DFT results

With PBEsol, we obtain for the neutral point defect Vac_Mo (site 2 of 4) in Hf3ZrMo8 in #160 (relative to the pure elements, supercell of 36 atoms) a formation energy of 3.33 eV.
Calculations on GaAl2PAs2 in #156 with PBE+D3(BJ) yield a calculated widest gap near the Fermi level of 1.281 eV and a calculated gap between filled and empty levels of 1.281 eV.
With PBEsol, we obtain for the (11-20) surface of TiV3Al2C2 in P3m1 (7.3 Å film) a work function of 3.69 eV.
Calculations on W2MoS3Se3 in Cm with rev-vdW-DF2 yield a hole mass (harmonic mean over directions) of 0.828 m_e.